First-principles data

## VMo2S4 (C2/c)
r²SCAN results
energy offset ΔE to the next same-spin valence band: 0.01 eV